Task: estimate the HISS result for oxygen interstitial defect in amorphous In-Ga-Zn oxide of metal composition In:Ga:Zn = 1:3:6 (remark: a learned potential made the glass; not checked against measurements, and a related check on crystals missed).
Answer: std. dev. among sites of the 0/-2 transition energy level w.r.t. the VBM 0.18 eV